[r2SCAN molecular dynamics] pristine Cu2O(111), recoil ejection of O from the surface, O atom 1.14 Å below the topmost atom, with 4 O-Cu bonds to the surface, 7.456 eV recoil along the outward surface normal, 1.24 nm² cell, 0 K, single trajectory: pull-back force on O at 5.78 fs = 1.20 eV/Å, pull-back force on O at 11.86 fs = 2.03 eV/Å, pull-back force on O at 17.33 fs = 3.69 eV/Å, pull-back force on O at 25.28 fs = 3.75 eV/Å, pull-back force on O at 36.19 fs = 1.58 eV/Å, pull-back force on O at 48.06 fs = 0.95 eV/Å
[r2SCAN molecular dynamics] initially bare TiN(100), then modified (added O: 16.8 per nm²), recoil ejection of O from the surface, kick along the outward normal to the O atom, which has 2 O-Ti bonds to the surface and lies 3.24 Å below the highest atom, 0.71 nm² cell at 0 K, one trajectory after a recoil of 10.56 eV: pull-back force on O at 4.87 fs = 4.43 eV/Å, pull-back force on O at 10.35 fs = 5.61 eV/Å, pull-back force on O at 15.91 fs = 4.18 eV/Å, pull-back force on O at 24.33 fs = 2.34 eV/Å, pull-back force on O at 34.95 fs = 1.14 eV/Å, pull-back force on O at 47.65 fs = 0.50 eV/Å